extra iridium atom in sp² amorphous BN, E_F = (E_VBM + E_CBM)/2 | HSE06 on r2SCAN geometries (remark: not checked against measurements; the glass is a bond-switching model; no lower charge was tried; the guest binds to a flaw of the glass in some cells) | equilibrium charge state 0.00 e
α-cristobalite SiO2(101) with 4.9 single silanols per nm², band of the O-H stretch of hydrogen-bonded OH bonded to Si (one mode per cell) at the reacting site after the step O-Hf(C5H5)(OH)2* + H2O → O-Hf(OH)3* + CpH (earlier: HfCp(NMe2)3 binds at O-H and loses NMe2 as HNMe2, then H2O replaces the grafted group's NMe2 with OH, releasing HNMe2 (twice)), 1.6 nm² cell | DFT-PBEsol (remark: the product may have lower forms) | mean length of the bonds involved in the stretch 1.019 angstrom
reaction AlH3(N(CH3)3)* → AlH3* + N(CH3)3* on Al-terminated γ-TiAl(110) precovered with 3.7 N(CH3)2 per nm², surface cell area 1.37 nm² | RPBE//rev-vdW-DF2 (remark: the layer rearranges into a higher form than its reference, and a lower one may exist; an adsorbed state may be short-lived; the barrier may be far too high, as the path may not begin at the reactant's lowest pose; the barrier may be far too high, as the top wasn't joined to the reactant; no saddle, as the path falls straight to the products; the reactant is unbound in this method, so this means little) | energy barrier of the proposed pathway from the adsorbed reactant 0.24 eV
α-Ga2O3 (R-3c) with Si on 3.12% of the Ga sites (1.3×10²¹ cm⁻³), periodic array of neutral dopants, at the undoped r2SCAN lattice, no spin-orbit coupling | DFT-r2SCAN (remark: the same calculation in HSE06 missed its lab check) | computed E_g(charged) − E_g(neutral) for the undoped host with as many extra electrons in jellium -0.018 eV | optical effective mass m*_opt of the dopant-free host with as many extra electrons and a uniform neutralizing background 0.437 m0 | bare plasma frequency ω_p of the dopant-free host with equally many electrons in jellium 2.02 eV
Al2Sc [Fd-3m], nearest-neighbor N(i)–Va(Sc) pair | PBEsol + defect scattering theory (remark: not checked against measurements; only metastable, as the same atoms are lower as a pair) | specific residual resistivity (dilute limit) 46.1 μΩ cm per at.%
platinum (Pt) [Fm-3m], I(i) defect, in equilibrium with HI and H2 at 1 bar each, compound phases excluded | PBEsol on rescaled r2SCAN geometries (remark: not checked against measurements; run without spin, though r2SCAN would give the crystal moments; the small cell strains the interstitial, raising its energy) | base-10 logarithm of the solid solubility of iodine at 100 °C in atoms per matrix atom -109.5 | base-10 logarithm of the solid solubility of iodine at 400 °C in atoms per matrix atom -62.8 | base-10 logarithm of the solid solubility of iodine at 800 °C in atoms per matrix atom -41.1
fluorine-modified monoclinic HfO2(-111) (formerly bare, O substituted by 2 F, 10.7 per nm²), recoil ejection of HfF2 from the surface, 10.88 eV recoil of HfF2 as a whole along the outward surface normal, 4 Hf-F bonds to the surface, Hf 1.63 Å below the highest atom, 1.31 nm² cell, 0 K, single trajectory, departing fragment = kicked atoms plus any ligands still attached, minus any atoms that broke away | r2SCAN molecular dynamics (remark: may be off, as the trajectory didn't conserve energy well) | force pulling the departing fragment back at t = 179.97 fs 0.20 eV/Å
hydroxylated (-111) face of monoclinic-phase ZrO2 bearing 4.5 bridging OH groups per square nanometer, C atom (bonded to 3 H and O; one of 4 alike) of intact adsorbed Hf(OMe)4, 0.75 nm⁻² coverage | r2SCAN on r2SCAN+rVV10 geometries (remark: a bond of the surface opens) | Bader effective charge of carbon in the ground state 0.56 e | Bader charge on C in the core-hole state, including the charge of the hole -0.52 e | Bader electrons gained by the adsorbate upon core-hole creation (overestimates the charge transfer) 0.15 | initial-state ΔBE(C 1s) range across like atoms (max − min) 0.40 eV
sodium and yttrium co-doped ZnO, rocksalt phase, at 8.33% and 8.33% of the cation sites, respectively, fully relaxed, single Zn40Na4Y4O48 SQS | HSE06 on r2SCAN+rVV10 geometries (remark: the same calculation in r2SCAN+rVV10 missed its lab check) | energy relative to the wurtzite phase 149.4 meV per formula unit
MoOF4(ads) → MoF4(ads) + O(ads) on Mo(110) at an Al precoverage of 14.3 nm⁻², surface cell area 1.12 nm² | RPBE//rev-vdW-DF2 (remark: an adsorbed state may be short-lived; it may split as it lands; the barrier may be far too high, as the path may not begin at the reactant's lowest pose; the barrier may be far too high, as the top wasn't joined to the reactant; no saddle, as the path falls straight to the products) | energy barrier of the proposed pathway from the adsorbed reactant 0.66 eV
an O vacancy near the interface of amorphous Al2O3 on amorphous SiO2, 0.9 Å into the amorphous SiO2 from interface 1, total charge 0, reaction: Si-Si + a free H atom → Si• + H-Si, or a bridge of H | LC-ωPBE + transition-state theory with a kT/h prefactor (remark: one path at one site in one model; not checked against measurements) | decadic logarithm of the ZPVE-corrected rate constant of the reverse reaction in s⁻¹ at 125 °C 11.0 | decadic logarithm of the ZPVE-corrected rate constant of the reverse reaction in s⁻¹ at 400 °C 12.0
substitutional Ga on the Si site near the a-SiO2/a-InGaZnO4 interface, model 2, a-SiO2 side, 0.6 Å from interface 1, site with 4 O nearest neighbors | DFT-r2SCAN (remark: one site in one model; the same calculation in HSE06 missed its lab check) | Fermi level above the amorphous InGaZnO4 VBM at which charge states 0 and -1 have equal formation energy 0.16 eV
otherwise H-covered Si(110), band of the scissor of PH2 bonded to Ge (one mode per cell) at the reacting site after the step PH3(g) → PH2* + H* (at two bonded surface atoms (bare Ge and bare Ge)), 1.3 nm² cell | rev-vdW-DF2 (remark: not checked against measurements; the product may have lower forms) | infrared band strength per cell for out-of-plane polarisation 0.1 km/mol
clean Ru(0001) surface, band of the C-H stretch of CH bonded to two C and Ru (4 modes per cell) at the reacting site before the step C5H5* + H* → CpH (earlier: CpH dissociates at a bond to H), cell area 1.0 nm² | DFT-PBEsol (remark: not checked against measurements) | infrared band strength per cell for out-of-plane polarisation 0.0 km/mol
luzonite-type AlAs4Ga3, Nb(Al) defect, ordered phase of the alloy | DD-RSH-CAM | lowest thermodynamically stable charge state 0.00 e
the reaction Rh(acac)(cod)* → Rh(CH3C(O)CHC(CH2)O)(cod)* + H* on Rh(211) precovered with 7.9 NH per nm², 1.78 nm² cell, acac: acetylacetonate, cod: 1,5-cyclooctadiene | harmonic transition-state theory on rev-vdW-DF2 (remark: this method missed its lab check on clean surfaces' barriers; any barrier to entering the layer is left out; may be too fast, as any rise to the separated fragments isn't counted) | log10(reaction probability per collision from the gas) at 300 °C, site blocking by the layer ignored -4.4
CoSi2 [Fm-3m], fluorite-type structure, in shear on (110) along [1-10], other stresses relaxed | DFT-PBEsol | true shear stress at a shear strain of 1.4% 0.72 GPa | true shear stress at a shear strain of 3.5% 1.78 GPa | true shear stress at a shear strain of 7% 3.55 GPa | true shear stress at a shear strain of 10.5% 5.43 GPa | true shear stress at a shear strain of 14% 7.33 GPa | true shear stress at a shear strain of 17.5% 9.26 GPa
reaction Mo(C6H6)2* → Mo(C6H6)* + C6H6* on Si-terminated tetragonal MoSi2(112) precovered with 3.6 N(CH3)2 per nm², surface cell area 1.65 nm² | rev-vdW-DF2 (remark: this method missed its lab check on clean surfaces' barriers; the barrier may be too high, as the path starts above the reactants' lowest state; only an estimate, as no saddle converged) | activation energy from the adsorbed reactant 2.27 eV | transition-state energy relative to the gas-phase reactant 1.56 eV
iridium (Ir) [Fm-3m], cleavage through a sheet of Os on Ir sites in the (111) plane, 1 Os per 4 primitive in-plane unit cells (planar density 3.91 × 10¹⁴ cm⁻²), electrically neutral cell, fracture plane between layers initially 2.22 Å apart | PBEsol on rescaled r2SCAN geometries (remark: not checked against measurements) | ideal work of separation to form two relaxed surfaces 5.51 J m⁻²
rutile stannic oxide [P42/mnm], Cu(Sn) defect, charge 0, spin 3/2, about C2v symmetry, nucleus: O with 1 Cu at 2.08 Å and 2 Sn at 2.22 Å, 2.08 Å from the atom with the most spin | DFT-HSE06 (remark: the ground state is unsure) | ¹⁷O A_iso -31.6 MHz | uniaxial hyperfine constant b of the oxygen-17 nucleus (A∥ = a + 2b) -42.0 MHz | nuclear quadrupole coupling constant of ¹⁷O -12.8 MHz | EFG asymmetry parameter η 0.13 | site spin magnetisation (Voronoi-cell integration) 0.964 electrons | PAW-sphere s spin population of the atom 0.018 electrons
indium(III) phosphide (InP), Ru(In) defect, total magnetic moment 1 μB for q = 0 and 2 μB for q = -1 | DFT-HSE06 | configuration-coordinate difference ΔQ between the q = 0 and q = -1 equilibrium geometries 2.67 amu^½ Å | largest shift in atomic position between the relaxed 0 and -1 charge states 0.12 angstrom
bare (11-20) face of 4H-SiC, surface C atom (bonded to 3 Si, and to C of the adsorbate; 0.1 Å above the adsorbate-free surface's top heavy atom) beside intact adsorbed acetylacetone (enol), 0.93 nm⁻² coverage | r2SCAN on r2SCAN+rVV10 geometries (remark: at best metastable, as a reacted form is lower) | Bader effective charge of carbon in the ground state -2.06 e | Bader charge on C in the core-hole state, including the charge of the hole -1.99 e
Si–F bond-breaking reaction of Si(OH)3-F with water in the aqueous phase, extra explicit H2O: 2, medium: pure water, mechanism: associative | r2SCAN-D4/SMD//B3LYP-D4 (remark: this method missed its lab check; in ωB97M-V/SMD it lies below a neighboring minimum, so is no barrier from that side) | ΔG(TS2, 2 H transfers) vs. separated reactants at 25 °C 46.9 kJ mol⁻¹
oxidative attack of aqueous HO2⁻ on the Si–Ge bond of the Si(GeH3)(OH)F–GeH3 cluster model of SiGe, 3 more waters included explicitly, 1 mol dm⁻³ etchant, oxidation proceeds stepwise | ωB97M-V/SMD//B3LYP-D4 (remark: this method missed its lab check; ωB97M-V's barriers for Ge and SiGe are far above those from measured etch rates) | Gibbs free energy of activation ΔG‡ at 25 °C for the greatest climb from the reactants or any previously reached minimum 45.9 kJ mol⁻¹ | log10 of the Eyring rate constant per bond (s⁻¹) at 25 °C and 1 M etchant 4.7
gas-phase dissociative ionization e⁻ + CrO2(OH)(OiPr) → CrO2(OH) + OiPr⁺ (rearranged) + 2 e⁻ | ωB97M-V//ωB97X-D3(BJ) (remark: not checked against measurements; the double hybrid and the other functionals disagree) | reaction threshold energy from thermochemistry at 0 K 8.44 eV
Ga_Zn-doped Zn2SnO4 (P4122) at 3.12% Zn-site occupancy, 7.7×10²⁰ cm⁻³, neutral dopant in a periodic supercell, site coordinated by 6 O, undoped r2SCAN lattice parameters, site symmetry 2, without SOC | LAK on r2SCAN geometries (remark: the same calculation in HSE06 missed its lab check; another form is close in energy, and other methods may prefer it) | ΔE_BM (pristine host, rigid-band model, equal electron density) 0.942 eV | optical effective mass m*_opt from rigidly filling the undoped host's conduction band with as many electrons 0.400 m0 | unscreened plasmon energy of the undoped host at matched electron density in the rigid-band approximation (RBA) 1.63 eV
amorphous form of Ga2O3, O atom (neighbours Ga at 1.84 Å (which has 4 O), Ga at 1.96 Å (4 O), Ga at 2.08 Å (6 O); 2.44 Å from the defect) at interstitial H (charge -1; as H on metal; nearest metals Ga at 1.6 Å, Ga at 1.9 Å, Ga at 2.9 Å, Ga at 3.0 Å and Ga at 3.4 Å) | LAK on r2SCAN geometries (remark: such values missed their lab check; a learned potential made the glass; usually not the lowest form at this charge; includes a lasting rearrangement of the glass; the sign means little, as η is near 1) | nuclear quadrupole coupling constant C_Q of ¹⁷O 3.90 MHz | EFG asymmetry parameter η 0.90
amorphous phase of In-Ga-Zn-O with 1:3:2 cation stoichiometry, Ga atom (bonded to 5 O; to 4 O without the defect; 2.37 Å from the defect) at interstitial H (charge +1; as a hydroxyl; nearest metals Ga at 2.4 Å, Zn at 2.6 Å, In at 3.0 Å, Ga at 3.1 Å and Zn at 3.3 Å) | DFT-r2SCAN (remark: not checked against measurements; a learned potential made the glass; without the cell's charged background, about 0.2 eV higher per unit of positive charge; with the core hole its sign may differ) | Ga 1s binding energy shift in the initial-state approximation, relative to the Ga mean in the pristine film 0.03 eV | initial-state chemical shift of the Ga 1s XPS binding energy from the same atom's defect-free value 0.28 eV
H3PO4-assisted hydrolysis of the Si–N bond of SiF2-NH in the SiF2NH(SiH2NH) ring (a silicon nitride cluster model) in aqueous solution, with 3 extra explicit water molecules and 1 M etchant, via an associative route | LC-ωPBE-D3(BJ)/SMD//B3LYP-D4 (remark: this method missed its lab check; in ωB97M-V/SMD it lies below a neighboring minimum, so is no barrier from that side) | G(TS4) − G(separated reactants) for H transfer at 25 °C -41.7 kJ mol⁻¹
a-InZnO (In:Zn = 1:1), O atom (bonded to 2 In and 2 Zn; 2.86 Å from the defect) at an O vacancy (charge 0; the missing O was bonded to 2 In and 2 Zn; nearest metals In at 1.4 Å, Zn at 1.7 Å, In at 2.6 Å, Zn at 2.7 Å and Zn at 3.0 Å) | HSE06 on r2SCAN geometries (remark: such values missed their lab check; a learned potential made the glass; it may ionize in a larger cell) | nuclear quadrupole coupling constant C_Q of ¹⁷O -1.92 MHz
Ge(110), with one H on each top Ge atom, etch step (*Ge)(*GeH)GeF2 → the surface without it + GeF2(g) (GeF2 leaving; once the site has reacted with 1 HF), 1.36 nm² cell | r2SCAN+rVV10 (remark: its k-points omit Γ, so the gap may be too wide) | lowest unoccupied energy level of the slab relative to vacuum after the reaction step and removal of any gaseous product -3.61 eV
Zn2SnO4 (P4122) with Ce on 6.25% of the Zn sites (1.5×10²¹ cm⁻³), periodic array of neutral dopants, site beside 4 O, at the undoped r2SCAN lattice, site symmetry 2, no spin-orbit coupling | LAK on r2SCAN geometries (remark: the same calculation in HSE06 missed its lab check) | c-axis electron conductivity mass of the pristine host under equivalent rigid-band n-type doping 0.460 m0 | optical effective mass perpendicular to the c axis (undoped host, rigid bands, same electron concentration) 0.470 m0